According to DFT-r2SCAN, P21/m AuAl(010) with a flat, clean surface (primitive surface cell, cell with β = 92°) (remark: not checked against measurements) has a R_inter (fraction of electrons reflected into another band) of 0.17.